DFT results

[GGA-PBEsol] Bi₂MnTe₄, two-dimensional (2D) nanosheet, under an in-plane biaxial strain of +3%: maximum atom-resolved spin moment = 4.385 μB
[LDA] trigonal SnVS₄ [P3̄m1, no. 164]: maximum atom-resolved spin moment = 0.985 μB